First-principles data

PBE+U run on potassium sodium manganese oxide (K2NaMn2O4) (Fddd) finished: magnetization M = 1.00 μB per atom